r2SCAN ΔSCF gives the $\mathrm{V_{B}}$-$\mathrm{O_{N}}$ associate in boron nitride (space group F$\bar{4}$3m, cubic) (charge -2, atom: B with 1 O at 1.52 Å and 3 N at 1.55 to 1.57 Å, 1.5 Å from the defect) (remark: such values missed their lab check, which had only other elements) a B 1s binding energy shift with respect to the pristine bulk of -0.30 eV, an initial-state contribution to the B 1s core-level shift relative to the perfect crystal of -0.43 eV and a final-state relaxation contribution to the B 1s BE shift from the perfect-lattice value of 0.13 eV.
r²SCAN predicts that an O atom (bonded to 3 In and 1 Zn; to 2 In and 1 Zn without the defect; 3.54 Å from the defect) at an O vacancy (charge +2; the missing O was bonded to 4 In; nearest metals In at 2.1 Å, In at 2.4 Å, In at 2.5 Å, In at 2.6 Å and Zn at 3.7 Å) in amorphous In-Ga-Zn oxide (In:Ga:Zn = 5:1:3) (remark: not checked against measurements; a learned potential made the glass; without the cell's charged background, about 0.2 eV higher per unit of positive charge; with the core hole its sign may differ) has an O 1s binding energy shift in the initial-state approximation, relative to the O mean in the pristine film of 0.27 eV and a defect-induced initial-state shift in the O 1s binding energy of the same atom of 0.33 eV.
r2SCAN-D4/SMD//B3LYP-D4 gives the aqueous cleavage of the Si-O bond of Si(OSiH3)2F-OSiH3 (a cluster model of SiO2) by H3PO4 (3 further explicit waters, etchant at 1 mol/L, associative path) (remark: this method missed its lab check) a G(reactant complex) − G(separated reactants) at 25 °C of 27.8 kJ/mol, a Gibbs energy of activation Δ‡G for TS1 measured from the isolated reactants (formation of the Si-O bond, 25 °C) of 49.6 kJ/mol, a free-energy difference at 25 °C (first intermediate, an adduct, minus separated reactants) of 37.4 kJ/mol, a Gibbs energy ΔG of the 2nd intermediate (addition complex) relative to the infinitely separated reactants at 25 °C of 53.9 kJ/mol and a ΔG$_{PC}$ relative to isolated reactants (T = 25 °C) of 30.8 kJ/mol.
rev-vdW-DF2 gives an ordered monolayer of the carboxylic acid C12H24O3 (R-COOH → RCOO* + ½ H2, R = 11-hydroxyundecyl) on clean W(110) (grafting density 4.72 molecules/nm², 1 per simulation cell) (remark: not checked against measurements) a grafting energy per molecule from the vapour onto the ungrafted surface (favourable when negative) of -3.12 eV, a grafting energy per unit area from the vapour onto the ungrafted surface (negative = favourable) of -14.7 eV/nm² and a bare-substrate work function of 5.07 eV.
rev-vdW-DF2 gives Me3In adsorbed on clean Pt(111) (coverage 0.94 per nm², reacted: split into InCH3 (on Pt) and 2 × CH3 (on Pt), 2 In-C bonds opened) a shortest In(adsorbate)-Pt(surface) bond length of 2.64 Å.
optB88-vdW//r2SCAN+rVV10 gives bis(ethylcyclopentadienyl)ruthenium adsorbed on a full inhibitor layer of butyl(dimethylamino)dimethylsilane (bound by SiMe2(nBu)(NMe2) + H* → SiC6H15* + C2H7N; 2.1 per nm²), less one molecule per cell, on amorphous SiO$_2$ with 4.1 OH/nm² (surface cell area 1.45 nm²) (remark: not checked against measurements; one patch of a glass that a learned potential made; the slab has a lower form) an energy change on adsorption of the intact molecule (negative if bound) of -1.40 eV.
r2SCAN+rVV10 gives antipolar orthorhombic Pbca HfO$_2$ (-3% biaxial strain relative to the polar phase's (111) plane, lowest-energy orientation for this phase) (remark: not checked against measurements) a shortest pseudocubic lattice parameter of 4.942 Å, an intermediate pseudo-cubic cell parameter of 4.994 Å and a longest edge of the pseudocubic cell of 5.161 Å.
r2SCAN on r2SCAN+rVV10 geometries gives a gallium vacancy located in the (10$\bar{1}$0) 180° domain wall of wurtzite-structure GaN (zigzag IDB*, defect charge -3 e, 1 defect/99 Å² of domain wall, wall constrained to stay flat while moving) (remark: not checked against measurements; uncorrected for its images' field, which can attract the wall) an energy barrier for the domain wall to step through the defect in the easier direction of 2.056 eV, a ΔE‡ of the domain-wall step through the defect, harder direction of 3.009 eV, a ΔE$_{barrier}$ for the DW to pass the defect, overall, easier direction of 4.090 eV and a largest overall uphill energy for the domain wall to get past the defect, harder of the two directions of 4.161 eV.